{"formula": "gallium aluminum oxide (GaAlO3)", "sg": "Cm, no. 8", "xc": "PW91", "energy of formation [eV/atom]": -2.44}
{"formula": "intermetallic TiAl4", "case": "(100)-oriented film, ~11 Å thick ({210} of the parent cubic lattice), outermost Al replaced by Ag", "xc": "GGA-PBEsol", "work function [eV]": 4.46}
{"formula": "GaScO3", "sg": "Cm", "xc": "MACE-MPA-0 (machine-learned potential)", "volume [Å³/atom]": 12.1}
{"formula": "Zn3SO2", "sg": "Cmc2_1, no. 36", "case": "(110) slab, 15.3 Å thick", "xc": "GGA-PBEsol", "calculated band gap [eV]": 1.60}